Simulation summary

| Formula | Space group | Case | Method | Remark | Result | expt. |
|---|---|---|---|---|---|---|
| CdSe(100) surface | Pmmn | d_slab = 10.8 Å | LDA | - | valence band maximum below the vacuum level 5.98 eV | CdSe (wurtzite, P63mc): ionisation energy = 6.5 eV |
| NbTaTi2C4 | Pmmm | - | HSE06 | - | electronic DOS in a window of about ±0.4 eV centered on the Fermi energy 0.204 states/eV per atom | - |
| Ga3In4PAs6 | P1 | neutral interstitial arsenic, 28-atom supercell, referenced to the pure elements | HSE06 | doubtful: it includes the strain energy of another functional's geometry | energy of formation 2.97 eV | - |
| HfBaS3(10-10) surface | R-3c | d_slab = 6.1 Å | HSE06 | - | average nearest-neighbour interatomic distance 2.521 Å; geometric slab thickness excluding atomic radii 6.613 Å; shortest interatomic distance 2.304 Å | - |
| In4Pd2Sc3 | P-6 | - | mBEEF | - | electronic DOS in a window of about ±0.4 eV centered on the Fermi energy 0.389 states/eV per atom | - |
| MgAlB4 | P6/mmm | - | WC | - | electronic DOS in a window of about ±0.4 eV centered on the Fermi energy 0.120 states/eV per atom | - |
| Al6Ag | C2/m | - | GAM | - | electronic DOS in a window of about ±0.4 eV centered on the Fermi energy 0.363 states/eV per atom | - |
| CrAg2Br6 | R-3 | free-standing 2D crystal, 1-layer slab | r2SCAN+rVV10+SOC | - | largest on-site spin moment 3.038 μB; magnitude of the largest atomic orbital magnetic moment 0.013 μB | - |
| AgNi2La2(101) surface | P4/mbm | d_slab = 11.8 Å | HISS | - | electronic DOS in a window of about ±0.2 eV centered on the Fermi energy 0.543 states/eV per atom | - |
| Zr6BI12 | R-3 | neutral zirconium on the iodine site (3-fold site), cell size N_atoms = 38 | LDA | - | electronic DOS in a window of about ±0.4 eV centered on the Fermi energy 0.354 states/eV per atom | - |
| Ga4TeS3 | Cm | free-standing 2D crystal, 2 ML | HSE06+D3 | - | average nearest-neighbour interatomic distance 2.377 Å; distance between the outermost atomic planes 13.17 Å; average spacing between adjacent layers 8.254 Å | - |
| VTi3CN3 | R3m | oxygen at the nitrogen position (site 2 of 3), 1 of 12 replaced | HSE06 | - | electronic DOS in a window of about ±0.4 eV centered on the Fermi energy 0.295 states/eV per atom | - |
| SnAuYCa(110) surface | F-43m | d_slab = 10.3 Å | r2SCAN+SOC | - | work function φ 3.36 eV | - |
| Co8WTa3 | P3m1 | niobium at the tantalum position (next to 12 Co, 1 Ta and 3 W), 1 of 9 replaced | r²SCAN | - | unit-cell edge length a 4.691 Å; c lattice constant 7.669 Å; average bond length at the dopant site (16 nearest neighbors) 2.781 Å; lattice volume change on a per-atom basis 0.054 % | - |
| IrTaTi2 | - | (110) slab, t ≈ 9 Å, outermost Ir atoms replaced with Rh | PBEsol | - | electronic DOS in a window of about ±0.2 eV centered on the Fermi energy 0.992 states/eV per atom | - |
| MoTiSeTe3 | P3m1 | neutral titanium vacancy (site 2 of 2), cell size N_atoms = 36 | r2SCAN+rVV10 | - | electronic DOS in a window of about ±0.4 eV centered on the Fermi energy 0.399 states/eV per atom | - |